First-principles data

HgZn2SSe2 (space group Imm2), (010) surface, 6.1 Å film by DFT (PBEsol) -> ionization potential (IP) 5.38 eV
Mg$_{2}$TaN$_{3}$, film with its surfaces parallel to the (100) planes, thickness ≈ 10 Å, indexed as {11-20} in the underlying hexagonal cell, Zn substituted for the outermost Mg by TM -> ionization potential (IP) 5.88 eV